First-principles data

GGA-PBEsol run on monoclinic Pd2Ni2SiGe3 in Pm finished: D(E) averaged from about 0.2 eV below to about 0.2 eV above EF = 0.329 states/eV per atom
PBE+D3(BJ) run on WHfSe2Te2 in P-6m2, +2% uniaxial strain along [11-20] finished: D(E) averaged from about 0.2 eV below to about 0.2 eV above EF = 0.573 states/eV per atom, strain energy = 0.418 meV atom⁻¹, uniaxial tensile stress (negative in compression) = 0.352 GPa
LAK run on tetragonal MoGeSi in I4mm finished: theoretical band gap = 0.00 eV
GGA-PBE run on Cr2NiB2 in Cmcm finished: volume per atom = 8.9 Å^3/atom
LAK run on rhombohedral HfNbCN in R3m finished: D(E) averaged from about 0.2 eV below to about 0.2 eV above EF = 0.308 states/eV per atom, average band velocity magnitude at EF = 7.132 10⁵ m/s
LDA run on monoclinic H12CrN4Cl2I in C2/m finished: theoretical band gap = 2.08 eV
PET-OMat-S (machine-learned potential) run on trigonal InGaNSb in P3m1, -0.5% biaxial strain in the (0001) plane finished: strain energy = 0.431 meV atom⁻¹, average in-plane stress (σxx + σyy)/2 (tensile > 0) = -0.640 GPa
GGA-PBE run on GeS, nanosheet, +1% biaxial strain in its plane finished: strain energy = 0.753 meV atom⁻¹, average in-plane stress σ2D (+ tensile, − compressive) = 0.452 N/m
GGA-PBEsol run on monoclinic CuGaSeTe in Cc finished: volume per atom = 24.1 Å^3/atom
GGA-PBE run on trigonal Ge3C in P3m1 finished: calculated density = 5.373 g/cm^3, ⟨dNN⟩ = 2.151 Å, lattice parameter along the a axis = 3.641 Å, c = 6.189 Å, average of the 4 shortest interatomic distances from the C site = 2.142 Å
PBE+U run on cubic Mg3ZnO4 in Pm-3m, +0.5% uniaxial strain along [110] finished: strain energy = 0.087 meV atom⁻¹, uniaxial tensile stress (negative in compression) = 1.325 GPa
MACE-MPA-0 (machine-learned potential) run on In5BN3P3 in Cm (remark: without LO-TO splitting) finished: highest optical phonon frequency at Γ = 816 cm-1
MACE-MPA-0 (machine-learned potential) run on YInN2 in R-3m finished: incompressibility = 139 GPa
GGA-PBEsol run on VGeGa in Fdd2 finished: enthalpy of formation = -0.25 eV/atom
PET-OMAD-S (machine-learned potential) run on rhombohedral Hf2TiNbN4 in R3m, +2% biaxial strain in the (0001) plane, other dimensions held finished: strain energy = 13.86 meV atom⁻¹, average in-plane stress (σxx + σyy)/2 (tensile > 0) = 10.03 GPa
r²SCAN run on tetragonal Ga2BiSe4 in P4/nnc finished: theoretical band gap = 2.37 eV
PET-OMat-S (machine-learned potential) run on orthorhombic ZnSiN2 in Pna21, at 5 GPa finished: volume per atom = 10.3 Å^3/atom
GGA-PBEsol run on orthorhombic Pb3TiZr2O9 in Cmmm, at 6 GPa (remark: doubtful) finished: electron band mass = 0.62 m₀
MACE-MPA-0 (machine-learned potential) run on cubic OsMnCoSi in F-43m (remark: without LO-TO splitting) finished: highest optical phonon frequency at Γ = 291 cm-1
GGA-PBE run on fluorite-type CoSi2 in Fm-3m, +1.6% biaxial strain in the (001) plane, other dimensions held finished: D(E) averaged from about 0.2 eV below to about 0.2 eV above EF = 0.353 states/eV per atom, average band velocity magnitude at EF = 7.287 10⁵ m/s
GGA-PBEsol run on 2H-GaSb finished: volume per atom = 28.6 Å^3/atom
SevenNet-0 (machine-learned potential) run on trigonal Ba3O2Se in P-3m1 finished: enthalpy of formation = -2.31 eV/atom
r²SCAN run on orthorhombic Cd4HgTe5 in Imm2 finished: enthalpy of formation = -0.49 eV/atom
r²SCAN run on tetragonal InGa2P2As in I-4m2 finished: theoretical band gap = 0.98 eV